Simulation summary

## aqueous H2O2 oxidation of the Ge–H bond in the SiGe model cluster Ge(SiH3)(OH)2–H, 3 further explicit waters, etchant at 1 mol/L, one-step oxidation
ωB97M-V/C-PCM//B3LYP-D4 results
remark: this method missed its lab check; B3LYP-D4 and ωB97M-V disagree, so the saddle may be misplaced; probably too high, as this functional overestimates saddles with a long O-O bond; ωB97M-V's barriers for Ge and SiGe are far above those from measured etch rates
Gibbs energy barrier at 25 °C (largest rise from the reactants or any minimum reached first): 159.2 kJ/mol
log10 of the Eyring rate per bond in s⁻¹ (25 °C, 1 mol/L of etchant): -15.1

## oxidation by CH3COOOH in aqueous solution of the Si–Ge bond in SiGe under native oxide (modeled as a Si(OSiH3)2(GeH3)-GeH3 cluster), 3 further explicit waters, etchant at 1 mol/L, multistep oxidation
ωB97M-V/C-PCM//B3LYP-D4 results
remark: this method missed its lab check; ωB97M-V's barriers for Ge and SiGe are far above those from measured etch rates
Gibbs energy barrier at 25 °C (largest rise from the reactants or any minimum reached first): 95.6 kJ/mol
log10 of the Eyring rate per bond in s⁻¹ (25 °C, 1 mol/L of etchant): -4.0

## oxidation by H2O2 in water of the Si–Ge bond in SiGe under native oxide (modeled as a Si(OSiH3)3-GeH3 cluster), 3 further explicit waters, etchant at 1 mol/L, an alternative to the lowest path found, multistep oxidation
PBE0-D3(BJ)/SMD//B3LYP-D4 results
remark: this method missed its lab check; a structure keeps a stray imaginary mode; ωB97M-V's barriers for Ge and SiGe are far above those from measured etch rates
Gibbs energy barrier at 25 °C (largest rise from the reactants or any minimum reached first): 95.7 kJ/mol

## aqueous cleavage of the Si-O bond of Si(CH=CH2)(OH)2-OSiH3 (a cluster model of a low-k film or a silane's monolayer) by OH⁻, 3 further explicit waters, etchant at 1 mol/L, associative path
ωB97M-V/SMD//B3LYP-D4 results
remark: this method missed its lab check
Gibbs energy barrier at 25 °C (largest rise from the reactants or any minimum reached first): 54.0 kJ/mol
log10 of the Eyring rate per bond in s⁻¹ (25 °C, 1 mol/L of etchant): 3.3
log10 of the second-order Eyring rate constant per bond in L mol⁻¹ s⁻¹ (25 °C, dilute limit): 5.2

## aqueous cleavage of the Si-O bond of Si(OSi(OH)3)F2-OSi(OH)3 (a cluster model of SiO2) by H3PO4, 3 further explicit waters, etchant at 1 mol/L, an alternative to the lowest path found, associative path
ωB97M-V/C-PCM//B3LYP-D4 results
remark: this method missed its lab check
Gibbs energy barrier at 25 °C (largest rise from the reactants or any minimum reached first): 54.8 kJ/mol

## cleavage of the Si–Si bond in the Si cluster model SiH2(OH)-SiF3 by aqueous F⁻, 3 further explicit waters, etchant at 1 mol/L, associative path
ωB97M-V/SMD//B3LYP-D4 results
remark: this method missed its lab check
Gibbs energy barrier at 25 °C (largest rise from the reactants or any minimum reached first): 24.8 kJ/mol
log10 of the Eyring rate per bond in s⁻¹ (25 °C, 1 mol/L of etchant): 8.5
log10 of the second-order Eyring rate constant per bond in L mol⁻¹ s⁻¹ (25 °C, dilute limit): 8.5

## the aqueous cleavage of the Si-F bond of SiH2(SiH3)-F (a cluster model of silicon after a halogen's etch) by acid hydrolysis with H3O⁺, 3 further explicit waters, etchant at 1 mol/L, associative path
r²SCAN-D4/SMD//B3LYP-D4 results
remark: this method missed its lab check; probably too high, as the hydronium must stay beside the bond
Gibbs energy barrier at 25 °C (largest rise from the reactants or any minimum reached first): 70.8 kJ/mol
log10 of the Eyring rate per bond in s⁻¹ (25 °C, 1 mol/L of etchant): 0.4

## aqueous cleavage of the Si-O bond of SiF2-O in the ring SiF2O(SiH2O) (a cluster model of strained SiO2) by water, 3 further explicit waters, in pure water, associative path
ωB97M-V/C-PCM//B3LYP-D4 results
remark: this method missed its lab check; rough, as its top isn't a saddle
Gibbs energy barrier at 25 °C (largest rise from the reactants or any minimum reached first): 30.0 kJ/mol
log10 of the Eyring rate per bond in s⁻¹ (25 °C, in pure water): 7.5

## reaction of Si(NH2)2(OH)-N(SiH3)2 (SiN cluster model) with liquid water to break the Si-N bond, 3 further explicit waters, in pure water, an alternative to the lowest path found, associative path
DLPNO-CCSD(T)/CBS//B3LYP-D4 plus ωB97M-V/SMD solvation results
remark: this method missed its lab check; ωB97M-V's Si-N barriers are far below those from measured etch rates
Gibbs energy barrier at 25 °C (largest rise from the reactants or any minimum reached first): 83.8 kJ/mol

## the aqueous cleavage of the Sn-O bond of Sn(OH)3-OSi(OH)3 (a cluster model of a silicate of Sn) by water, 3 further explicit waters, in pure water, hydrolysis
r²SCAN-D4/SMD//B3LYP-D4 results
remark: this method missed its lab check; rough, as its top isn't a saddle; the metal has fewer neighbors than in many solids, so may react far more easily than its film; the metal may hold too few waters; ωB97M-V's barriers on metals are below measured ones; forms with a further bridge, which can be much lower, were left out
Gibbs energy barrier at 25 °C (largest rise from the reactants or any minimum reached first): 43.2 kJ/mol
log10 of the Eyring rate per bond in s⁻¹ (25 °C, in pure water): 5.2

## the aqueous oxidation of the Si-H bond of Si(OH)-H on an edge of a ten-atom cage cut from silicon and capped with H, as on a (100) face (a cluster model of silicon) by H2O2, 3 further explicit waters, etchant at 1 mol/L, multistep oxidation
ωB97M-V/C-PCM//B3LYP-D4 results
remark: this method missed its lab check
Gibbs energy barrier at 25 °C (largest rise from the reactants or any minimum reached first): 126.6 kJ/mol
log10 of the Eyring rate per bond in s⁻¹ (25 °C, 1 mol/L of etchant): -9.4

## silicon nitride wet-etch step in which water, aided by HF, cleaves the Si-N bond of the model cluster Si(NHSiH3)3-NH2 in aqueous solution, 3 further explicit waters, etchant at 1 mol/L, an alternative to the lowest path found, associative path
r²SCAN-D4/SMD//B3LYP-D4 results
remark: this method missed its lab check; ωB97M-V's Si-N barriers are far below those from measured etch rates
Gibbs energy barrier at 25 °C (largest rise from the reactants or any minimum reached first): 86.8 kJ/mol